According to r2SCAN on r2SCAN+rVV10 geometries, the reaction Si-O + H2O → Si-OH + H-O of one molecule with one Si-O bond in amorphous Si28B6P4O75 (BPSG, 3 B : 2 P : 14 Si) (mean over 3 typical bonds) (remark: barely checked against measurements; the glass is a bond-switching model; probably about 0.2 eV too low, to judge by coupled cluster on molecules; at some sites a higher saddle may lie on the way) has a TS energy (relative to the isolated molecule and bare glass) of 1.45 eV.

According to r2SCAN, a Pd_Al center in alpha-Al2O3 [R-3c, no. 167] (net spin 1 μB at charge 0 and 2 μB at charge -1) (remark: such energies were too low in their lab check) has a vertical photoluminescence energy for electron capture at charge 0 of 2.80 eV, a vertical absorption energy for exciting an electron from the defect at charge -1 to the conduction band of 5.41 eV, an E_em^vert (h⁺ capture, initial q = -1) of 1.74 eV and a vertical optical transition energy for hole ionization at q = 0 of 4.35 eV.

At the rev-vdW-DF2//r2SCAN+rVV10 level, the reaction AlCH3(g) → AlCH3* (adsorption of a growth species) on clean AlN(10-10) (1.23 nm² cell) (remark: not checked against measurements) shows an adsorbate binding energy E_b (negative if bound) of -2.75 eV.

According to CCSD(T)//PBE0-D3(BJ), the gas-phase reaction Ge(OEt)4 → Ge(OH)(OEt)3 + C2H4 (remark: not checked against measurements) has an enthalpy change of the reaction at 298 K of 52.8 kJ mol⁻¹.

According to HSE06 on r2SCAN geometries, slip by [0001] on (10-10) in CdS [P6_3mc, no. 186] (between atomic planes 2.40 Å apart) (remark: not checked against measurements; a relaxation didn't converge; the crystal came apart on this path, so it's no barrier to slip) has a γ_usf with in-plane atomic positions held fixed and relaxation along the plane normal of 1088 mJ/m².

At the r2SCAN+rVV10 level, vacancy-compensated Sr-doped Pca2₁ HfO2, Sr on 3.12% of cation sites and vacancies on 1.56% of O sites ((001) film at -2% biaxial strain, one quasi-random Hf31SrO63 cell, uniform polarization reversal through the tetragonal structure) (remark: the tetragonal structure is distorted) shows a mean distance moved by the anions relative to the cations of 0.559 angstrom and a path-averaged Z* per anion of -2.02 e.

According to RPBE//rev-vdW-DF2, the reaction Rh(acac)3* → Rh(CH3C(O)CHC(CH2)O)(acac)2* + H* on Rh(111) precovered with 7.6 H per nm² (1.57 nm² cell, acac: acetylacetonate) has a ΔΔE_TS (covered − clean, each vs. gas phase) of 0.58 eV.

At the LAK on r2SCAN geometries level, an O atom (bonded to 2 In and 1 Zn; to 3 In and 1 Zn without the defect; 3.83 Å from the defect) at an O vacancy holding two H (charge +2; as one H on metal and a hydroxyl; the missing O was bonded to 3 In and 1 Ga; nearest metals In at 2.2 Å, In at 2.2 Å, In at 2.3 Å, Ga at 2.4 Å and In at 3.1 Å) in amorphous In-Ga-Zn oxide (In:Ga:Zn = 4:1:1) (remark: such values missed their lab check; a learned potential made the glass) shows an electric quadrupole coupling constant C_Q of the O-17 nucleus of 3.64 MHz.

At the ωB97X-D3(BJ) level, the gas-phase reaction SiCl(CH3)3 + SiH(OSiH3)3 → SiH(CH3)3 + SiCl(OSiH3)3 (second reactant: a molecular model of a hydride; surface modeled: silica) shows a ΔS_rxn at 298 K and 1 bar of 20.0 J/(mol K) and a ΣZPE(products) − ΣZPE(reactants) of -2.4 kJ mol⁻¹.

According to HSE06, interstitial O in amorphous InGaZnO4 (cooled at 270 K/ps) (at a site where it rests at charge 0 as a peroxide ion, with O bonded to Zn at 1.94 Å, Zn at 1.98 Å, and O bonded to Zn at 1.93 Å, In at 2.15 Å) (remark: a learned potential made the glass; not checked against measurements, and a related check on crystals missed; a single hole may be bound too weakly; one site in one model) has an effective correlation energy U of -0.08 eV.

According to transition-state theory on rev-vdW-DF2//r2SCAN+rVV10 (no better than guessing on published processes), the initial uptake of (benzene)(1,3-cyclohexadiene)ruthenium after the inhibitor bis(dimethylamino)dimethylsilane (100 Pa; a full layer wherever it stays) on clean TiN(100) vs. amorphous Si3N4 (4.3 NH2/nm², 4.3 NH/nm²) (precursor at 10 Pa) (remark: this method missed its lab check on sticking probabilities; first steps on ideal surfaces, not a film's selectivity; one patch of a glass that a learned potential made; the limits are for a further step that takes 1 s or no time; the slab has a lower form; this approach missed its lab check on selectivity; uptake on Si3N4 may be too low; uptake on TiN(100) is rough) has a lower-bound log₁₀ uptake-rate ratio, TiN(100)/Si3N4, at 150 °C of 16.0, a lower-bound log₁₀ uptake-rate ratio, TiN(100)/Si3N4, at 250 °C of 13.8, a lower-bound log₁₀ uptake-rate ratio, TiN(100)/Si3N4, at 350 °C of 12.1, an upper bound of the log10 uptake-rate ratio of TiN(100) to Si3N4 at 150 °C of 21.7, an upper bound of the log10 uptake-rate ratio of TiN(100) to Si3N4 at 250 °C of 21.2 and an upper bound of the log10 uptake-rate ratio of TiN(100) to Si3N4 at 350 °C of 19.5.

According to PBEsol on HSE06 geometries, Sc on Si's site in alpha-quartz SiO2 [P3221] (charge 0, spin 1/2, about C1 symmetry, nucleus: Si with 4 O at 1.59 to 1.67 Å, 1.67 Å from the atom with the most spin) (remark: HSE06, which gave the structure, may spread the hole too far) has a spin-up minus spin-down electron count in the atom's Voronoi cell of -0.006 electrons.